Calculated properties

Crystal; Symmetry; System; Theory; Lowest optical phonon at the zone centre (negative if imaginary) [cm⁻¹]
Al4As3Sb; Pmm2; -0.8% biaxial strain in the (100) plane; GFN1-xTB (tight binding); -32.90